BEEF-vdW predicts that chalcopyrite-type CuPN2 has a calculated maximum gap around the Fermi energy of 2.036 eV and a calculated E_LUMO − E_HOMO of 2.036 eV.

DFT (PBEsol) predicts that a (100) slab of Bi2In3Ba2 in C2/m (17.3 Å film) has a surface energy of 0.45 J m⁻².

PET-OMat-S (machine-learned potential) gives the Al(Ge) defect (site 6 of 6) in Ge11C in C2 (1 in 22) a substitution energy of -0.41 eV.

PET-OMAD-S (machine-learned potential) predicts that a neutral Al-on-Au antisite in Y3Au2Al in P4/mmm (24-atom cell, from the pure elements) has a defect formation energy of 0.99 eV.

r2SCAN meta-GGA gives a (110) slab of VO2 in Cmcm (14.0 Å film) a VBM depth below vacuum of 4.41 eV.

DFT-LDA gives a (101) slab of Ga5YLa4 in P4/mmm (7.2 Å film) (remark: doubtful: it includes the strain energy of another functional's geometry) a surface energy of 1.20 J m⁻².

DD-PBE0 gives the Br(i)⁰ defect in LaSrNaBr6 in P3 (27-atom cell) a calculated maximum gap around the Fermi energy of 2.700 eV, a calculated E_LUMO − E_HOMO of 2.667 eV, a M_tot per cell of 1 μ_B and a highest spin magnetic moment among all atomic sites of 0.478 μ_B.

r2SCAN meta-GGA predicts that Ga4NiCo2Ir in R-3m has an E_form of -0.31 eV atom⁻¹.

r2SCAN meta-GGA predicts that the V(F)⁰ defect in RhSrF6 in R-3m (24-atom cell) has a mean outward relaxation of the nearest neighbours around the defect of -0.037 Å and a largest host-atom relaxation distance of 0.365 Å.

MACE-MPA-0 (machine-learned potential) gives AlHf4P in I422 a volume per atom of 19.0 A^3/atom.

r2SCAN meta-GGA predicts that the Sb(Se) defect (next to 2 Cu and 3 Sc) in CuScSe2 in P2/m (1 in 16) (remark: doubtful: it includes the strain energy of another functional's geometry) has a substitution energy of 2.67 eV.

DFT (PBEsol) gives a (11-20) slab of Sc2SiS (about 7 Å thick ({110} on the underlying cubic axes)) an electronic density of states near the Fermi level (within about 0.2 eV) of 0.543 states/eV per atom.

r2SCAN meta-GGA predicts that a (001) slab of SnLi2F6 in P42/mnm (13.8 Å film) has a surface energy of 0.32 J m⁻².

r2SCAN meta-GGA gives the V(Ti)⁰ defect in Al4Co2TaTi in Pmm2 (32-atom cell, from the pure elements) a defect formation energy of 3.59 eV.

MACE-MPA-0 (machine-learned potential) gives PbBa2F6 in Immm a volume per atom of 19.9 A^3/atom.

HSE06 hybrid DFT predicts that the Ni(Ag) defect (site 2 of 2) in Ag2Ba2Se3 in P-1 (1 in 8) has a calculated maximum gap around the Fermi energy of 1.805 eV, a calculated E_LUMO − E_HOMO of 1.805 eV, a M_tot per cell of 1 μ_B and a highest spin magnetic moment among all atomic sites of 0.985 μ_B.

HSE06 hybrid DFT gives the Sn(In) defect (site 2 of 5) in Al2In5PAs6 in Imm2 (1 in 10) a calculated maximum gap around the Fermi energy of 0.657 eV and a calculated E_LUMO − E_HOMO of 0.000 eV.

vdW-DF-C09 predicts that a (100) slab of ScGeO in P4/nmm (7.4 Å film) has an electron work function of 3.81 eV.

HISS gives a (110) slab of Ga3NiCo2 in P4/mmm (3.9 Å film) an electronic density of states near the Fermi level (within about 0.2 eV) of 0.282 states/eV per atom, a spin polarization near the Fermi level of -8.54 % and a highest spin magnetic moment among all atomic sites of 1.870 μ_B.

DFT (PBEsol) gives a (010) slab of VTiO4 in P21/m (9.2 Å film) an E_vac − E_CBM of 4.67 eV.

DFT (PBEsol) predicts that Ga3AlLa3 in Imm2 has an E_form of -0.59 eV atom⁻¹.

r2SCAN meta-GGA predicts that the Ta(Ti) defect in P-AlTi3C (1 in 24) has a lattice parameter a of 4.171 Å, an average bond length at the dopant site (2 nearest neighbors) of 2.140 Å and a lattice volume change on a per-atom basis of 0.285 %.

In the lab, undoped ZnGeP2 (I-42d) shows a band gap of 2.2 eV. r2SCAN meta-GGA gives the Ag(Ge) defect in chalcopyrite ZnGeP2 (1 in 8) (remark: doubtful: the moment doesn't fit the electron count, so bands are partly filled on this k-mesh) a calculated maximum gap around the Fermi energy of 0.819 eV and a calculated E_LUMO − E_HOMO of 0.000 eV.

r2SCAN meta-GGA gives the Ge(Si)⁰ defect in ordered Sn0.5Ge0.25Si0.25 in P63mc (32-atom cell) a mean outward relaxation of the nearest neighbours around the defect of 0.044 Å and a largest host-atom relaxation distance of 0.045 Å.